DFT results

C at the coincidence interface of Rh(111) with bcc Ta(110), most stable site, one solute atom per 0.75 nm², matched at 6:5 surface cells, rotated by 19.5°, Ta strained by -0.4% and -2.4% by r²SCAN (remark: an idealized interface, with no sites tried inside the Ta) -> distance from the C solute to the nearest Ta atom 2.03 Å, distance from the C solute to the nearest Rh atom 2.35 Å, Bader charge of solute C -1.79 e, V_Voronoi of the C solute 10.1 Å^3